DFT results

tetragonal SnPbSe2 [#123]; GGA-PBE (remark: doubtful: the cell and its end members may not have kept one structure); energy of mixing from PbSe and SnSe in the Fm-3m structure 6.665 meV/atom